DFT results

Within r2SCAN with HSE06 band edges, a Vac$_{\mathrm{Sb}}$ center in half-Heusler RuTaSb (under the most favorable growth conditions for the defect) (remark: further charges may be stable) is found to have a charge-state +1 formation energy (E$_F$ at the VB maximum) of 4.31 eV, a charge-state 0 formation energy (E$_F$ at the VB maximum) of 5.09 eV, a charge-state -1 formation energy (E$_F$ at the VB maximum) of 5.97 eV and a charge-state -2 formation energy (E$_F$ at the VB maximum) of 6.99 eV.